{"compound": "InGaNSb", "space_group": "R3m", "system": "-1% biaxial strain in the (0001) plane", "method": "PBEsol", "strain perpendicular to the (0001) plane [%]": 0.726}